Simulation summary

We ran r2SCAN on diffusion of the pair of substitutional Cu and a vacancy on Ni sites along the (110) twin boundary in MnP-type NiSi (remark: not checked against measurements) and found that its defect segregation energy, E_seg, from the NiSi bulk to the boundary (negative for attraction) is -0.65 eV.